Compound	Symmetry	Theory	Result
Zn(NH3)CN2	P212121	r2SCAN+rVV10	strongest IR peak position 2107 cm⁻¹; integrated molar absorption coefficient of the strongest IR line 1700 km/mol per formula unit; total IR intensity per unit volume 67.65 km/mol per Å³; IR intensity ratio I$_{max}$/ΣI 30 %; maximum zone-center phonon frequency without the nonanalytic correction 3483 cm⁻¹
MgPt3O4	C2/m	r2SCAN, from the Fermi surface	average Drude plasma frequency 4.31 eV